Calculated properties

With PET-OMat-S (machine-learned potential), we obtain for K2Y2SeS3 [Cm] a G_Hill of 22.70 GPa, an E_Hill of 57.16 GPa, a highest zone-center phonon frequency of the computed cell of 258.4 cm⁻¹, an alloy formation enthalpy from the P-3m1 parent compounds KYS2 and KYSe2 of 4.529 meV per atom, a VRH Poisson's ratio of 0.259 and a longitudinal sound speed in the polycrystalline material of 4.622 km s⁻¹.